rhombohedral BaAl2HfO6 (R32), lattice fixed to that of BaAl2TiO6 | SevenNet-l3i5 (machine-learned potential) (remark: without LO-TO splitting) | highest Γ-point phonon frequency: 738 cm-1
hexagonal CsRb2V2F9 (P63/mmc) | PBE+U | ΔE_f: -3.18 eV atom⁻¹
monoclinic In2AlBP4 (Cm) | DFT (PBEsol) | volume per atom: 20.1 A^3/atom
β-CsCl | r2SCAN meta-GGA | ΔE_f: -2.23 eV atom⁻¹ [lab value: CsCl (Pm-3m): formation enthalpy = -104 kcal/mol, or -2.25 eV/atom]
rhombohedral Pb3Ge3WO12 (R3), (0001) plane strained biaxially by -2% | DFT (PBEsol) | lattice constant a: 11.18 Å | lattice constant c: 8.784 Å | mass per unit volume: 6.369 g cm⁻³ | average nearest-neighbour interatomic distance: 1.855 Å | shortest bond length from Pb to its first coordination sphere: 2.352 Å | distance from lead to the furthest atom in its first coordination sphere: 2.445 Å
W4Mo3N7 (P-6m2), -2.4% biaxial strain in the (11-20) plane | r2SCAN meta-GGA | lattice constant a: 2.823 Å | lattice constant c: 19.70 Å | mass per unit volume: 13.42 g cm⁻³ | average nearest-neighbour interatomic distance: 2.134 Å | shortest bond length from Mo to its first coordination sphere: 2.170 Å | distance from molybdenum to the furthest atom in its first coordination sphere: 2.207 Å
TiSiTe2 (Pmm2) | PET-MAD-S 1.6 (machine-learned potential) (remark: doubtful: it includes the strain energy of another functional's geometry) | ΔE_f: -0.27 eV atom⁻¹
AgInOSe (Pmm2), at 2 GPa | PBEsol+D3(BJ) (remark: doubtful) | average v_F: 6.473 10⁵ m/s
A-type Y2O3 (P-3m1) | GW (G₀W₀@PBE) | calculated band gap: 5.84 eV [lab value: Y2O3 (Ia-3): band gap = 5.6 eV (approximate value)]
Si-II, +1.5% uniaxial strain parallel to [110] | DFT (PBEsol) | electronic density of states near the Fermi level (within about 0.2 eV): 0.357 states/eV per atom | average v_F: 12.73 10⁵ m/s | energy difference ΔE with respect to the unstrained lattice: 1.691 meV atom⁻¹ | uniaxial stress (tension positive): 2.470 GPa
tetragonal TiSiO4 (I-4) | DFT (PBE) | Hill-averaged shear modulus G_H: 25.38 GPa | Hill Young's modulus E_H: 69.64 GPa | second-order elastic constant C11: 128.8 GPa | second-order elastic constant C12: 60.56 GPa | second-order elastic constant C13: 80.41 GPa
beta-Ge3N4 (P63/m), +2% uniaxial strain parallel to [0001] | HSE06@PBE | calculated direct band gap: 3.206 eV
SnSi3C4 (P3m1), +2.25% biaxial strain in the (0001) plane, other dimensions held | GW (G₀W₀@PBEsol) | calculated direct band gap: 3.439 eV
In2GaAlAs4 (Pm), -1.5% biaxial strain in the (100) plane | DFT (PBE) | volume per atom: 25.9 A^3/atom
DyCeFe2Si2 (P4mm) | PET-OMat-S (machine-learned potential) | incompressibility: 91 GPa
rhombohedral Tl3MnF6 (R-3) | PBE+U | largest local spin magnetic moment μ_spin: 4.670 μB
Cd3In (Immm), -1.6% uniaxial strain along [100] | PBE+D3(BJ) (remark: doubtful) | energy difference ΔE with respect to the unstrained lattice: 1.733 meV atom⁻¹
cubic RbSnBr3 (Pm-3m), (111) plane strained biaxially by -1% | PET-MAD-S 1.6+D3(BJ) (machine-learned potential) | volume per atom: 38.0 A^3/atom
tetragonal ordered InAs0.5Sb0.5 (P-4m2) | revPBE | ΔE_f: -0.19 eV atom⁻¹
monoclinic ordered Sn0.5Ge0.5O2 (P2/c) | r2SCAN meta-GGA | lattice constant a: 4.554 Å | lattice parameter b: 5.515 Å | lattice constant c: 4.991 Å | mass per unit volume: 6.771 g cm⁻³ | average nearest-neighbour interatomic distance: 1.904 Å | lattice angle β of the conventional cell: 92.53 deg
wurtzite AlP (P63mc) | MS2 | calculated band gap: 2.39 eV [lab value: AlP (phase not stated): band gap = 2.45 eV (approximate)]
rock-salt AgF (Fm-3m), +2.25% biaxial strain in the (001) plane, other dimensions held | DFT (PBE) | energy difference ΔE with respect to the unstrained lattice: 5.352 meV atom⁻¹ | avg. in-plane stress (+ = tension): 2.283 GPa
cubic ScZn3Ag4 (Im-3m) | vdW-DF-C09 | electronic density of states at the Fermi level N(E_F): 0.498 states/eV per atom
Sr3TiMoO7 (I4mm) | DFT (PBEsol) | electronic density of states near the Fermi level (within about 0.4 eV): 0.217 states/eV per atom